Calculated properties

C7H8Se (space group P2_1) by DD-PBE0 => calculated lowest direct bandgap 5.623 eV
Ca3TeO6 (space group R-3) by HSE => calculated lowest direct bandgap 5.940 eV, harmonic mean of the directional hole effective masses 2.287 m_e
C2H6N10S2 (space group P-1), under biaxial strain of +1% in the (001) plane by PBE0-1/3 => calculated lowest direct bandgap 4.805 eV
TiGe2O6 (space group P-31m), constrained to the ZrGe2O6 lattice by RS-DDH => calculated lowest direct bandgap 3.616 eV
YNaSn2S4 (space group P2/m) by HSE => calculated lowest direct bandgap 1.339 eV
ZnIn2GeO6 (space group R3) by sX-LDA => calculated lowest direct bandgap 3.681 eV
Cd4HfSiO8 (space group P2/m) by HSE => calculated lowest direct bandgap 2.814 eV, harmonic mean of the directional hole effective masses 2.413 m_e
CuMgAlSe3 (space group Cm), on the lattice of CuCdAlSe3 by HSE => calculated lowest direct bandgap 1.818 eV
BaSr2MgSb2O (space group I4mm) by DD-r²SCANH => calculated lowest direct bandgap 1.664 eV
C10H16N2O2 (space group P-1), at 1 GPa by r²SCAN+D3(BJ) => calculated lowest direct bandgap 3.319 eV
VSeSN3Cl2 (space group P-1) by r²SCAN+rVV10 => calculated lowest direct bandgap 0.921 eV
NaAgSe (space group Cmme) by DD-r²SCANH => calculated lowest direct bandgap 3.974 eV
Y2ScGaO6 (space group R-3) by GGA-PBEsol => calculated lowest direct bandgap 4.591 eV
Y3TaO7 (space group Cmcm), +2.25% [001]/[100] shear strain by rSCAN => calculated lowest direct bandgap 4.176 eV
ZrTi3O8 (space group Cm) by r²SCAN => calculated lowest direct bandgap 3.409 eV
In2Al2Ga2Te5Se (space group Cm), uniaxially strained by +3% along [010] by HSE06+D3 => calculated lowest direct bandgap 1.477 eV, total energy per atom referenced to zero strain 4.828 meV/atom, uniaxial tensile stress (negative in compression) 1.667 GPa
BiOBr, sheet by HSE06@PBE => calculated lowest direct bandgap 3.968 eV
CTe2 (space group Pbcn), at 1 gigapascals by DSH => calculated lowest direct bandgap 1.267 eV
InScAl2N4 (space group I-4m2), constrained to the YScAl2N4 lattice by BLYP => calculated lowest direct bandgap 1.619 eV
Hg2Zn5S5Se2 (space group R3m), +0.8% biaxial strain in the (0001) plane by HSE => calculated lowest direct bandgap 1.720 eV, total energy per atom referenced to zero strain 0.960 meV/atom, average of the two in-plane principal stresses (tension taken as positive) 0.957 GPa
HgSb2SeSCl2 (space group Cm), under biaxial strain of -1% in the (100) plane by HSE => calculated lowest direct bandgap 1.894 eV
C2H4N2Se2 (space group P2_1/c), at 0.5 gigapascals by rVV10 => calculated lowest direct bandgap 1.561 eV
chalcopyrite CdGeAs2 by HSE => calculated lowest direct bandgap 0.475 eV; vs expt.: band gap = 0.52 eV (298 K)
InAl4P4Sb (space group R3m), (0001) biaxial strain, ε∥ = +3%, ε⊥ = 0 by HSE => calculated lowest direct bandgap 1.292 eV, harmonic mean of the directional hole effective masses 0.286 m_e, total energy per atom referenced to zero strain 22.67 meV/atom, average of the two in-plane principal stresses (tension taken as positive) 4.933 GPa
In2HfSiO7 (space group Cm), uniaxially strained by -0.8% along [001] by GGA-PBEsol => calculated lowest direct bandgap 2.752 eV
InAlB2P4 (space group I-42m) by B1WC => calculated lowest direct bandgap 1.371 eV
GaBP2 (space group P3m1), under biaxial strain of -1.6% in the (11-20) plane by M08-HX => calculated lowest direct bandgap 3.446 eV
Ba4YBiO8 (space group Cmmm) by DD-r²SCANH => calculated lowest direct bandgap 4.233 eV
Sc6TeO12 (space group R-3) by evGW@r²SCAN => calculated lowest direct bandgap 6.796 eV, median energy of optical transitions 11.33 eV
Ne (space group Im-3m) by HSE06+D3 => calculated lowest direct bandgap 14.62 eV; vs expt.: Ne (fcc, Fm-3m): band gap = 21.7 eV
hemusite (Cu6SnMoS8), +3.6% [110]/[001] shear strain by HSE => calculated lowest direct bandgap 1.780 eV, harmonic mean of the directional hole effective masses 0.691 m_e, total energy per atom referenced to zero strain 2.432 meV/atom, shear stress component 1.079 GPa
CaSiF6 (space group R-3), +1% uniaxial strain along [0001] by PBE0 => calculated lowest direct bandgap 10.53 eV, median energy of optical transitions 20.22 eV